At the r²SCAN level, a Co4Zn(101) slab (space group I4/m) (slab thickness = 8.9 Å) shows a γ_surf of 2.49 J/m2.
According to BEEF-vdW, the (010) surface of Nb11Mo (space group Cmmm) (6.9 Å film) (remark: doubtful: it includes the strain energy of another functional's geometry) has a γ_surf of 2.27 J/m2.
At the MACE-MPA-0 (machine-learned potential) level, a Sr2ZnGa2(010) slab (space group C2/m) (slab thickness = 9.4 Å) shows a γ_surf of 0.64 J/m2.
At the vdW-DF2 level, a V2CrMn(110) slab (space group Fm-3m) (slab thickness = 4.0 Å) (remark: doubtful: it includes the strain energy of another functional's geometry) shows a γ_surf of 2.56 J/m2.
At the WC level, a ZrTi6Ge4(0001) slab (space group R-3m) (slab thickness = 14.0 Å) (remark: doubtful: it includes the strain energy of another functional's geometry) shows a γ_surf of 1.96 J/m2.
According to HSE, the (11-20) surface plane of kotulskite (palladium monotelluride) (slab thickness = 6.2 Å) (remark: doubtful: it includes the strain energy of another functional's geometry) has a γ_surf of 0.45 J/m2.
According to GGA-PBEsol, a SrLaIn(10-10) slab (space group P6_3/mmc) (slab thickness = 9.7 Å) has a γ_surf of 1.06 J/m2.
At the r²SCAN level, the (10-10) surface of Pd4Cu3Al2 (space group P-3m1) (10.9 Å film) shows a γ_surf of 1.83 J/m2.